First-principles data

According to ωB97M-V//PBE0-D3(BJ), the gas-phase reaction Al(nBu)Cl2 → AlHCl2 + C4H8 (C4H8: 1-butene) (remark: this method missed its lab check) has a one-step activation enthalpy at 298 K of 138.8 kJ mol⁻¹, a one-step Gibbs energy of the transition state relative to the reactants at 298 K and 1 bar of 141 kJ mol⁻¹, a one-step Gibbs energy of the transition state relative to the reactants at 500 K and 1 bar of 142 kJ mol⁻¹ and a one-step Gibbs energy of the transition state relative to the reactants at 700 K and 1 bar of 142 kJ mol⁻¹.
At the CCSD(T)//PBE0-D3(BJ) level, the gas-phase reaction Zr(OMe)4 + NH3 → Zr(NH2)(OMe)3 + MeOH (remark: not checked against measurements; the saddle lies below the separated products; the barrier from the reactants' complex may be much higher) shows a single-step enthalpy barrier at 298 K from separated reactants of 39.7 kJ mol⁻¹.
At the r2SCAN-D4//ωB97X-D3(BJ) level, the gas-phase reaction NH3 + Si(CH3)(OSiH3)3 → CH4 + Si(NH2)(OSiH3)3 (second reactant: a molecular model of a methyl; surface modeled: a low-k organosilicate) (remark: not checked against measurements) shows a singlet TS enthalpy relative to isolated reactants (T = 298 K) of 190.4 kJ mol⁻¹.
According to ωB97M-V//PBE0-D3(BJ), the gas-phase reaction AlH(CH3)Cl → Al(CH2)Cl + H2 (remark: this method missed its lab check on main-group barriers) has a ΔH‡(298 K), single step of 316.0 kJ mol⁻¹.
At the PBE0-D3(BJ) level, the gas-phase reaction WO2I2 + SiH4 → WO2HI + SiH3I (remark: not checked against measurements) shows a single-step enthalpy barrier at 298 K from separated reactants of 99.1 kJ mol⁻¹ and a ΔS‡ (298 K, 1 bar), one step, relative to separated reactants of -138 J/(mol K).
At the ωB97M(2)//PBE0-D3(BJ) level, the gas-phase reaction Ta(OEt)5 + H2S → Ta(OEt)4(SH) + EtOH (remark: not checked against measurements; the saddle lies below the separated products; the barrier from the reactants' complex may be much higher) shows a single-step enthalpy barrier at 298 K from separated reactants of 12.0 kJ mol⁻¹.
At the CCSD(T)//ωB97M-V level, the gas-phase reaction Se(OtBu)2 + NH3 → Se(NH2)(OtBu) + tBuOH (remark: not checked against measurements; the barrier from the reactants' complex may be much higher) shows a single-step enthalpy barrier at 298 K from separated reactants of 153.3 kJ mol⁻¹.
According to PBE0-D3(BJ), the gas-phase reaction HfEt(NMe2)3 → HfH(NMe2)3 + C2H4 (remark: not checked against measurements) has a one-step activation enthalpy at 298 K of 146.7 kJ mol⁻¹ and a single-step entropy of the transition state relative to the reactants at 298 K and 1 bar of -15 J/(mol K).
At the r2SCAN-D4//ωB97X-D3(BJ) level, the gas-phase protolysis NbBr5 + HCOOH → Nb(HCOO)Br4 + HBr (remark: the same calculation in ωB97M-V missed its lab check on activation energies) shows a singlet TS enthalpy relative to isolated reactants (T = 298 K) of 6.1 kJ mol⁻¹.
At the PW6B95-D3(BJ)//ωB97X-D3(BJ) level, the gas-phase reaction HfCp2Cl2 + HOSiH2OSiH2OH → Hf(OSiH2OSiH2OH)Cp2Cl + HCl (second reactant: a molecular model of a pair of neighbouring silanols; surface modeled: silica) (remark: not checked against measurements; the saddle lies below the separated products; a proton relay through the neighboring OH wasn't searched, and can be far lower; a lower saddle may exist) shows a singlet TS enthalpy relative to isolated reactants (T = 298 K) of -16.1 kJ mol⁻¹.
At the ωB97M(2)//PBE0-D3(BJ) level, the gas-phase reaction In(dmap)3 + H2O → In(OH)(dmap)2 + Hdmap (dmap: 1-dimethylamino-2-propoxo) (remark: not checked against measurements; the saddle lies below the separated products; the reactants first form a complex; the barrier from the reactants' complex may be much higher) shows a single-step enthalpy barrier at 298 K from separated reactants of -13.8 kJ mol⁻¹.
According to PBE0-D3(BJ), the gas-phase reaction Al(CH3CH(CH3)O)Cl2 → Al(CH3)Cl2 + CH3CHO (remark: the same calculation in ωB97M-V missed its lab check on main-group barriers; the saddle lies below the separated products) has a ΔH‡(298 K), single step of 135.3 kJ mol⁻¹ and an entropy change on activation at 298 K and 1 bar, one step of 2 J/(mol K).
At the ωB97M-V//PBE0-D3(BJ) level, the gas-phase reaction ZrCl3(OiPr) → ZrCl3(OH) + propene (remark: not checked against measurements) shows a one-step activation enthalpy at 298 K of 222.9 kJ mol⁻¹, a one-step Gibbs energy of the transition state relative to the reactants at 298 K and 1 bar of 222 kJ mol⁻¹, a one-step Gibbs energy of the transition state relative to the reactants at 500 K and 1 bar of 222 kJ mol⁻¹ and a one-step Gibbs energy of the transition state relative to the reactants at 700 K and 1 bar of 221 kJ mol⁻¹.
According to r2SCAN-D4//PBE0-D3(BJ), the gas-phase reaction SiMe3(OEt) + HF → SiMe3F + EtOH (remark: not checked against measurements; the barrier from the reactants' complex may be much higher) has a single-step enthalpy barrier at 298 K from separated reactants of 58.9 kJ mol⁻¹.
According to r2SCAN-D4//ωB97X-D3(BJ), the gas-phase reaction Ru(cyclo[CHCHCHCHN])(EtCp) + Si(OH)(OSiH3)3 → Ru(EtCp)(OH) + Si(OSiH3)3(cyclo[NCHCHCHCH]) (second reactant: a molecular model of a lone silanol; surface modeled: silica) (remark: not checked against measurements; the saddle lies below the separated products) has a singlet TS enthalpy relative to isolated reactants (T = 298 K) of 56.3 kJ mol⁻¹.
According to PBE0-D3(BJ), the gas-phase reaction GeH3(OEt) → GeH4 + MeCHO (remark: not checked against measurements) has a one-step activation enthalpy at 298 K of 254.7 kJ mol⁻¹ and a single-step entropy of the transition state relative to the reactants at 298 K and 1 bar of -2 J/(mol K).
According to r2SCAN-D4//PBE0-D3(BJ), the gas-phase reaction Pt(MeCp)Me3 + SiH4 → Pt(MeCp)HMe2 + SiH3Me (remark: not checked against measurements; oxidative addition wasn't searched) has a single-step enthalpy barrier at 298 K from separated reactants of 140.7 kJ mol⁻¹.
At the CCSD(T)//ωB97X-D3(BJ) level, the gas-phase reaction SiH3N(CH3)2 + Al(CH3)3 → SiH2(CH3)(N(CH3)2) + AlH(CH3)2 (remark: not checked against measurements) shows a singlet TS enthalpy relative to isolated reactants (T = 298 K) of 53.0 kJ mol⁻¹.
At the r2SCAN-D4//PBE0-D3(BJ) level, the gas-phase reaction RuCl3 + SiH4 → RuHCl2 + SiH3Cl (remark: not checked against measurements; the reactants first form a complex; oxidative addition wasn't searched) shows a single-step enthalpy barrier at 298 K from separated reactants of -32.0 kJ mol⁻¹.
According to CCSD(T)//PBE0-D3(BJ), the gas-phase reaction ZrCl4 + H2S → ZrCl3(SH) + HCl (remark: not checked against measurements; the barrier from the reactants' complex may be much higher) has a single-step enthalpy barrier at 298 K from separated reactants of 65.7 kJ mol⁻¹.
According to CCSD(T)//PBE0-D3(BJ), the gas-phase reaction SnCl3(StBu) → SnCl3(SH) + Me2C=CH2 (remark: not checked against measurements) has a one-step activation enthalpy at 298 K of 191.1 kJ mol⁻¹.
At the r2SCAN-D4//ωB97X-D3(BJ) level, the gas-phase reaction of Zn(C2H5)2 with HN(CH3)2 to form Zn(N(CH3)2)(C2H5) by proton transfer and C2H6 elimination (remark: the same calculation in ωB97M-V missed its lab check on activation energies) shows a singlet TS enthalpy relative to isolated reactants (T = 298 K) of 72.3 kJ mol⁻¹.
According to PBE0-D3(BJ), the gas-phase reaction Hf(MeCp)(OtBu)3 → Hf(MeCp)(OH)(OtBu)2 + Me2C=CH2 (remark: not checked against measurements) has a one-step activation enthalpy at 298 K of 245.9 kJ mol⁻¹ and a single-step entropy of the transition state relative to the reactants at 298 K and 1 bar of -2 J/(mol K).
At the PBE0-D3(BJ) level, the gas-phase reaction Hf(OtBu)4 + H2O → Hf(OH)(OtBu)3 + tBuOH (remark: not checked against measurements; the saddle lies below the separated products; the reactants first form a complex; the barrier from the reactants' complex may be much higher) shows a single-step enthalpy barrier at 298 K from separated reactants of -13.9 kJ mol⁻¹ and a ΔS‡ (298 K, 1 bar), one step, relative to separated reactants of -207 J/(mol K).
At the ωB97M-V//ωB97X-D3(BJ) level, the gas-phase reaction Hf(CH3O)(MeCp)2(CH3) + SiH(NH2)3 → HfH(CH3O)(MeCp)2 + Si(CH3)(NH2)3 (second reactant: a molecular model of a hydride on nitride; surface modeled: silicon nitride) (remark: not checked against measurements) shows a singlet TS enthalpy relative to isolated reactants (T = 298 K) of 90.5 kJ mol⁻¹.
At the ωB97M(2)//PBE0-D3(BJ) level, the gas-phase reaction HfCp(OiPr)3 → HfCpH(OiPr)2 + Me2CO (remark: not checked against measurements; the saddle lies below the separated products) shows a one-step activation enthalpy at 298 K of 195.2 kJ mol⁻¹.
According to ωB97M-V//ωB97X-D3(BJ), the gas-phase abstraction Ir(MeCp)(chd) + CH3 → Ir(cyclo[CH2CHCHCHCHCH])(MeCp) + CH4 (chd: 1,3-cyclohexadiene) (remark: this method missed its lab check on activation energies) has a Δ‡H at 298 K (doublet PES, referenced to separated reactants) of 34.9 kJ mol⁻¹.
According to PW6B95-D3(BJ)//ωB97X-D3(BJ), the gas-phase reaction WF6 + cyclo[OSiH2OSiH2OSiH2OSiH2] → W(OSiH2OSiH2OSiH2OSiH2F)F5 (second reactant: a molecular model of a siloxane ring of four Si; surface modeled: silica) (remark: not checked against measurements; part of the path wasn't followed, so the barrier may be higher) has a singlet TS enthalpy relative to isolated reactants (T = 298 K) of 63.9 kJ mol⁻¹.
At the PBE0-D3(BJ) level, the gas-phase reaction Y(OEt)3 → Y(OH)(OEt)2 + C2H4 (remark: not checked against measurements) shows a one-step activation enthalpy at 298 K of 273.6 kJ mol⁻¹ and a single-step entropy of the transition state relative to the reactants at 298 K and 1 bar of 2 J/(mol K).
According to ωB97M(2)//PBE0-D3(BJ), the gas-phase reaction SiCl3CH2CHCH2 → CH2CHCH2Cl + SiCl2 (remark: the same calculation in ωB97M-V missed its lab check on main-group barriers) has a ΔH‡(298 K), single step of 339.5 kJ mol⁻¹.
According to ωB97M(2)//PBE0-D3(BJ), the gas-phase reaction Ga(NMe2)3 + H2O → Ga(NMe2)2(OH) + HNMe2 (remark: not checked against measurements; the reactants first form a complex; the barrier from the reactants' complex may be much higher) has a single-step enthalpy barrier at 298 K from separated reactants of -17.1 kJ mol⁻¹.
At the CCSD(T)//PBE0-D3(BJ) level, the gas-phase reaction Pt(CH3)2(cod) → Pt(cyclo[CH2CH2CHCHCH2CHCHCH])(CH3) + CH4 (cod: 1,5-cyclooctadiene) (remark: the same calculation in ωB97M-V missed its lab check on main-group barriers; a bond opens before this saddle, over an unknown barrier) shows a ΔH‡(298 K), single step of 226.7 kJ mol⁻¹.